| Crystal | Symmetry | Functional | Result |
|---|---|---|---|
| HfTaFe2 | #123 | DFT (r2SCAN) | interband ε2 (0.5 eV) 53; interband ε2 (0.75 eV) 28; interband ε2 (1 eV) 29; interband ε2 (1.25 eV) 24; interband ε2 (1.5 eV) 24; interband ε2 (2 eV) 25 |
| BaPd2InGe | #129 | DFT (r2SCAN) | interband ε2 (3 eV) 7.2; interband ε2 (5 eV) 6.2 |
| MgGa12Al6 | R-3m | DFT (r2SCAN) | interband ε2 (3 eV) 10; interband ε2 (5 eV) 2.4 |
| YCoNiSi2 | #119 | DFT (r2SCAN) | interband ε2 (0.5 eV) 28; interband ε2 (0.75 eV) 31; interband ε2 (1 eV) 22; interband ε2 (1.25 eV) 16; interband ε2 (1.5 eV) 16; interband ε2 (2 eV) 11 |
| YPd4As2 | #136 | DFT (r2SCAN) | interband ε2 (3 eV) 8.9; interband ε2 (5 eV) 6.1 |
| La4PtAsTe2 | #10 | r2SCAN+rVV10 | interband ε2 (0.5 eV) 31; interband ε2 (0.75 eV) 13; interband ε2 (1 eV) 8.2; interband ε2 (1.25 eV) 5.6; interband ε2 (1.5 eV) 4.7; interband ε2 (2 eV) 4.1 |
| TlInS | #11 | r2SCAN+rVV10 | interband ε2 (3 eV) 13; interband ε2 (5 eV) 7.0 |
| YSc2Ag2 | Cmcm | DFT (r2SCAN) | interband ε2 (0.5 eV) 73; interband ε2 (0.75 eV) 47; interband ε2 (1 eV) 23; interband ε2 (1.25 eV) 15; interband ε2 (1.5 eV) 13; interband ε2 (2 eV) 10 |